{"formula": "hydrogen interstitial (H_i) in a-In-Ga-Zn-O with In:Ga:Zn = 1:2:1", "case": "charge -1, H coordinated by Ga at 1.60 Å and Zn at 2.09 Å, nearest-neighbour O of H at 2.38 Å", "xc": "r2SCAN", "remark": "a learned potential made the glass; this method's wavenumbers just missed their lab check", "highest harmonic wavenumber of H [cm-1]": 1694, "Bader charge of H [e]": -0.44}
{"formula": "3-layer stack of MoSi2N4 in AbBcBbA BcCaCcB AbBcBbA stacking", "case": "stacking written from the bottom layer up, anion sites capitalized", "xc": "rev-vdW-DF2", "remark": "not checked against measurements", "mean electrostatic potential at layer 2's atoms minus layer 1's (from the bottom) [mV]": 133.6, "mean electrostatic potential at layer 3's atoms minus layer 2's (from the bottom) [mV]": -133.6}